{"compound": "β-Ga2O3", "space_group": "C2/m, monoclinic", "system": "nickel substitutional on gallium, octahedral Ga site, charge -1, 2 unpaired electrons", "method": "r2SCAN meta-GGA", "on-site IFC of Ni (softest axis) [eV/Å²]": 11.0, "on-site IFC of Ni (intermediate axis) [eV/Å²]": 15.2, "on-site force constant of Ni along the stiffest direction [eV/Å²]": 15.9}